Simulation summary

surface reaction Ni(CH3CH(CH3)NCHCHNC(CH3)CH3)(ads) → Ni(ads) + CH3CH(CH3)NCHCHNC(CH3)CH3(ads) on Ni2Al3(10-11) (Al termination)
functional: rev-vdW-DF2
Ni-N distance in the transition state (breaking bond): 2.89 Å
magnitude of the transition state's imaginary frequency (rigid slab): 74 cm-1
net Bader charge on the adsorbate in the transition state: -4.06 e
zero-point correction to the forward barrier: -0.03 eV

reaction Ni(iPr-dad)2* → Ni(iPr-dad)* + iPr-dad* on Ni/Si-terminated NiSi(111) precovered with 2.6 H per nm², 1.54 nm² cell, iPr-dad: 1,4-diisopropyl-1,4-diazabutadiene
functional: rev-vdW-DF2
remark: the layer rearranges into a higher form than its reference, and a lower one may exist; DFT didn't follow the whole path; the saddle is mainly another motion than the bond's breaking
Ni-N distance in the transition state (breaking bond): 2.22 Å
magnitude of the transition state's imaginary frequency (rigid slab): 59 cm-1
net Bader charge on the adsorbate in the transition state: -1.01 e
zero-point correction to the forward barrier: -0.05 eV